Computed values

- gaseous RuEt(CO)2⁺, cation of: dicarbonyl(ethyl)ruthenium: ωB97M-V//ωB97X-D3(BJ) ground-state 2S + 1 value 1